Calculated properties

r2SCAN predicts that AcGa (Cmcm) has a mean Bader charge on actinium atoms of 1.32 e and a mean Bader charge on gallium atoms of -1.32 e.

r2SCAN predicts that La2Ni2Al (Immm) has a mean Bader charge on lanthanum atoms of 1.14 e, a mean Bader charge on nickel atoms of -1.24 e and a mean Bader charge on aluminum atoms of 0.20 e.